Ga3SbSe3Te3 in Cm
functional: DFT (PBEsol)
mean bond length between the Ga site and its 6 nearest neighbours: 2.922 angstrom

TiRuO3 in R3c
functional: r2SCAN meta-GGA
lattice parameter along the a axis: 4.881 angstrom
unit cell dimension c: 14.94 angstrom
mass density: 6.367 g/cc
average nearest-neighbor distance ⟨dNN⟩: 1.962 angstrom
shortest interatomic distance involving Ru: 2.053 angstrom

ThBi2 in P4/nmm, at 4 GPa
functional: DFT (PBEsol)
min. optical phonon freq. at Γ (imag. as negative): 42.82 1/cm

Ti2PtNiSi4 in Pm
functional: DFT (PBEsol)
lattice parameter along the a axis: 5.402 angstrom
b: 3.529 angstrom
unit cell dimension c: 6.089 angstrom
mass density: 6.607 g/cc
average nearest-neighbor distance ⟨dNN⟩: 2.451 angstrom
lattice parameter β (conventional cell): 91.01 °

LaBi2FeO6 in R3, at 20 GPa
functional: DFT (PBEsol)
magnetization M: 0.50 μB/atom

Ti2ZrSi2 in I4/mmm
functional: DFT (PBEsol)
volume per atom: 16.3 A^3/atom

2H-aluminum phosphide, +3% uniaxial strain along [11-20]
functional: DFT-LDA
strain energy Es: 7.023 meV atom⁻¹
uniaxial stress (tension positive): 3.711 GPa

AlB2N3 in P63/mmc, at 6 GPa
functional: PBE+D3(BJ)
volume per atom: 9.8 A^3/atom